Simulation summary

| Compound | Space group | Case | Functional | Remark | Result |
|---|---|---|---|---|---|
| Ge6SiC | P1 | neutral Ge vacancy (site 6 of 6), 32-atom cell, from the pure elements | DFT (LDA) | doubtful: it includes the strain energy of another functional's geometry | energy of formation 1.2 eV |
| tetragonal MnFeCoPd | P4mm, #99 | - | PET-OMat-S (machine-learned potential) | doubtful: it relaxed to a cell whose proportions differ from the given one's by over 8% | mean atomic volume 13 Å3/atom |
| InGa3Se3S | Pm | - | rVV10 | - | bulk modulus 30 GPa |
| monoclinic La₃Ag₃Zn₈ | C2/m, #12 | - | optPBE-vdW | - | mean density of states in a window of roughly ±0.4 eV centred on EF 0.573 states/eV per atom |
| rock-salt TiN | Fm-3m | Li substituting for Ti, 1 in 16 | DFT-HSE06 | - | substitutional energy 1.3 eV |
| Ca₂MgIn₆ | - | slab model of the (101̄0) surface, ~11 Å thick, indexed on the ordered crystal's axes | optB88-vdW | - | mean density of states in a window of roughly ±0.2 eV centred on EF 0.399 states/eV per atom |
| hexagonal LaFe₃Ge₂ | P6₃/mmc, #194 | neutral interstitial nitrogen atom, cell size N_atoms = 36 | DFT-HSE06 | doubtful | total spin moment ms of the cell 47.48 μ_B |
| Ca4SnGeTe6 | C2/m | - | DFT (LDA) | - | reciprocal of the direction-averaged inverse hole effective mass 0.298 m_0; Voigt–Reuss–Hill shear modulus 28.97 GPa; isotropic Young's modulus in the Voigt–Reuss–Hill (VRH) scheme 72.13 GPa; highest Gamma-point phonon wavenumber of the calculated cell 212.8 cm-1; Poisson's ratio νH in the Hill approximation 0.245; vL (polycrystal) 4.063 km s⁻¹ |
| Ni3Si | Pm-3m | Pb substituting for Si, 1 in 8 | DFT-HSE06 | - | mean density of states in a window of roughly ±0.4 eV centred on EF 0.432 states/eV per atom |
| LaCu2F6 | C2/m | - | DFT-r2SCAN | - | lattice parameter a 10.88 angstrom; b-axis lattice constant 4.073 angstrom; length of lattice vector c 7.442 angstrom; D_calc 4.748 g/cm^3; nearest-neighbor distance averaged over all atoms 2.031 angstrom; β (conventional cell) 126.3 degrees |
| orthorhombic Sr₂OTe(110) | Cmcm, #63 | 12.2 Å slab | SCAN | - | ionization potential 4.5 eV |
| TiMo2TaSe8 | Pmm2 | Bi substituting for Mo (site 2 of 2), 1 in 8 | DFT (LDA) | doubtful: it includes the strain energy of another functional's geometry | substitutional energy 3.2 eV |